Computed values

Compound & Space group & Method & Result \\
\hline
Chevrel-phase Mo$_{6}$SrS$_{8}$ & - & r2SCAN meta-GGA & E$_{f}$ -1.05 eV atom⁻¹ \\
trigonal Sn$_{2}$BaCl$_{6}$ & P$\bar{3}$1m, no. 162 & AFQMC on cohesion (with the RPA's size correction) & AFQMC cohesive energy 3.59 eV atom⁻¹; relative correlation contribution to the cohesive energy 34.4 % \\